A C atom (bonded to 3 H and Al; one of 2 alike) of intact adsorbed AlMe2Cl on (111) face of TiN with NH filling all positions of the missing next nitrogen layer (surface coverage 1.08 nm⁻²) was studied in r2SCAN+rVV10 (remark: an idealized termination; a bond of the surface opens), where its C-H bond distance equals 1.10 Å, its C-Al bond distance equals 1.99 Å and its vertical distance above the highest heavy atom of the adsorbate-free surface equals 2.8 Å.